DD-PBE0 on HSE06 geometries predicts that a defect pair of a substitutional Ge dopant and a Cu interstitial defect in Si (charge 0, spin 1/2, about C2v symmetry, nucleus: Si with 4 Si at 2.35 Å, 4.77 Å from the atom with the most spin, mean of 2 alike) (remark: probably depends on the cell's size) has a ∫(ρ↑ − ρ↓) dV over the atom's Voronoi cell of 0.028 electrons.
r2SCAN on HSE06 geometries predicts that B on C's site next to B on C's site in 3C-SiC (F-43m) (3C polytype, charge -1, spin 1/2, about C2v symmetry, nucleus: Si with 3 C at 1.89 to 1.90 Å and 1 B at 1.92 Å, 1.92 Å from the atom with the most spin, mean of 4 alike) has a ∫(ρ↑ − ρ↓) dV over the atom's Voronoi cell of 0.000 electrons.
HSE06 gives interstitial vanadium (V, which isn't a vacancy) in zinc-blende SiGe (F-43m) (an ordered alloy, charge +2, spin 3/2, about Td symmetry, nucleus: Ge with 4 Si at 2.39 to 2.40 Å, 4.91 Å from the atom with the most spin, mean of 4 alike) a ∫(ρ↑ − ρ↓) dV over the atom's Voronoi cell of 0.017 electrons, a PAW-sphere s spin population of the atom of 0.003 electrons, an atomic p spin population ρ_p (PAW sphere) of 0.008 electrons and a N_d↑ − N_d↓ in the atom's PAW sphere of 0.001 electrons.
HSE06 predicts that Zr on Hf's site next to interstitial O in HfO2 (Pca21) (charge +1, spin 1/2, about C1 symmetry, nucleus: Hf with 7 O at 2.03 to 2.25 Å, 4.56 Å from the atom with the most spin) (remark: this charge is never the stable one; the electron may be partly the host's own) has a ∫(ρ↑ − ρ↓) dV over the atom's Voronoi cell of 0.002 electrons and a N_d↑ − N_d↓ in the atom's PAW sphere of 0.001 electrons.
DD-PBE0 on HSE06 geometries gives Cr substituting for Al in AlN (aluminum nitride) (charge +1, spin 1, about C3v symmetry, nucleus: Cr with 4 N at 1.86 to 1.89 Å, part of the defect and with the most spin) a ∫(ρ↑ − ρ↓) dV over the atom's Voronoi cell of 1.991 electrons.
HSE06 predicts that Ru substituting for Ga in GaP (gallium phosphide) (charge -1, spin 1, about C3v symmetry, nucleus: Ga with 4 P at 2.34 to 2.37 Å, 3.85 Å from the atom with the most spin, mean of 6 alike) (remark: the ground state is unsure) has a ∫(ρ↑ − ρ↓) dV over the atom's Voronoi cell of 0.029 electrons, a PAW-sphere s spin population of the atom of 0.008 electrons, an atomic p spin population ρ_p (PAW sphere) of 0.009 electrons and a N_d↑ − N_d↓ in the atom's PAW sphere of 0.007 electrons.
HSE06 predicts that Sn substituting for Hf in HfSiO₄ (I4₁/amd) (charge -1, spin 1/2, about D2d symmetry, nucleus: Si with 4 O at 1.61 to 1.63 Å, 3.02 Å from the atom with the most spin, mean of 2 alike) (remark: this charge is never the stable one) has a ∫(ρ↑ − ρ↓) dV over the atom's Voronoi cell of 0.003 electrons and a N_d↑ − N_d↓ in the atom's PAW sphere of 0.002 electrons.
HSE06 predicts that Rh on Ti's site in rutile TiO2 (P42/mnm) (charge 0, spin 1/2, about C2h symmetry, nucleus: Rh with 6 O at 1.95 to 2.00 Å, part of the defect and with the most spin) has a ∫(ρ↑ − ρ↓) dV over the atom's Voronoi cell of 0.670 electrons, a PAW-sphere s spin population of the atom of 0.003 electrons, an atomic p spin population ρ_p (PAW sphere) of 0.001 electrons and a N_d↑ − N_d↓ in the atom's PAW sphere of 0.661 electrons.
r2SCAN on HSE06 geometries predicts that a defect pair of a substitutional Bi dopant and a lattice vacancy in Ge (at the measured lattice, charge -2, spin 1/2, about Cs symmetry, nucleus: Bi with 4 Ge at 2.73 to 3.20 Å, part of the defect, 3.29 Å from the atom with the most spin) (remark: probably depends on the cell's size; sensitive to the k-mesh) has a ∫(ρ↑ − ρ↓) dV over the atom's Voronoi cell of 0.001 electrons.
DD-PBE0 on HSE06 geometries gives Mn substituting for Ga in GaAs (gallium arsenide) (charge -1, spin 5/2, about Td symmetry, nucleus: Ga with 4 As at 2.42 to 2.47 Å, 4.02 Å from the atom with the most spin, mean of 12 alike) a ∫(ρ↑ − ρ↓) dV over the atom's Voronoi cell of 0.014 electrons.
r2SCAN on HSE06 geometries gives a defect pair of La substituting for Zr and W substituting for Hf in ordered Hf₀.₅Zr₀.₅O₂ (Pc) (polar orthorhombic phase, Hf and Zr in alternate (001) planes, charge -3, spin 1, about C1 symmetry, nucleus: O with 2 Zr at 2.00 to 2.10 Å and 1 W at 2.07 Å, 2.07 Å from the atom with the most spin) a ∫(ρ↑ − ρ↓) dV over the atom's Voronoi cell of 0.075 electrons.
PBEsol on HSE06 geometries gives a defect pair of In substituting for Sn and a H interstitial defect in rutile SnO₂ (P4₂/mnm) (charge +1, spin 1/2, about C1 symmetry, nucleus: Sn with 6 O at 2.01 to 2.18 Å, 2.18 Å from the atom with the most spin) a ∫(ρ↑ − ρ↓) dV over the atom's Voronoi cell of -0.005 electrons.
DD-PBE0 on HSE06 geometries predicts that a defect pair of N substituting for O and Zn substituting for In in bixbyite In₂O₃ (Ia3̄) (charge +3, spin 1/2, on the In site with 6 O at a mean 2.19 Å, about C1 symmetry, nucleus: In with 5 O at 2.07 to 2.17 Å, 3.69 Å from the atom with the most spin) has a ∫(ρ↑ − ρ↓) dV over the atom's Voronoi cell of 0.001 electrons.
PBEsol on HSE06 geometries gives C on Si's site next to interstitial K in alpha-quartz SiO2 (P3221) (charge 0, spin 1/2, about C1 symmetry, nucleus: Si with 4 O at 1.60 to 1.64 Å, 2.67 Å from the atom with the most spin) a ∫(ρ↑ − ρ↓) dV over the atom's Voronoi cell of 0.005 electrons.
DD-PBE0 on HSE06 geometries gives Cr substituting for La in hexagonal La₂O₃ (charge 0, spin 3/2, about Cs symmetry, nucleus: La with 7 O at 2.37 to 2.77 Å, 3.89 Å from the atom with the most spin, mean of 2 alike) a ∫(ρ↑ − ρ↓) dV over the atom's Voronoi cell of 0.004 electrons.
r2SCAN on HSE06 geometries gives Co on Mg's site in MgO (Fm-3m) (charge +2, spin 1/2, about D3d symmetry, nucleus: Co with 6 O at 1.92 Å, part of the defect and with the most spin) a ∫(ρ↑ − ρ↓) dV over the atom's Voronoi cell of 0.958 electrons.
r2SCAN on HSE06 geometries gives Co on Si's site in Si2N2O (Cmc21) (charge -1, spin 2, about C1 symmetry, nucleus: Si with 1 O at 1.63 Å and 3 N at 1.68 to 1.74 Å, 3.06 Å from the atom with the most spin) a ∫(ρ↑ − ρ↓) dV over the atom's Voronoi cell of 0.014 electrons.